{"formula": "Th3P4-type La3Se4", "case": "structure optimized with r2SCAN", "xc": "LAK + Boltzmann transport with a constant relaxation time", "remark": "the same calculation in r2SCAN missed its lab check on Hall coefficients for a constant mean free path; without dispersion, so weakly bound layers or chains may lie too far apart", "295 K ordinary Hall coeff. (low field, − for electrons, + for holes) [×10⁻¹⁰ m³/C]": -12.7}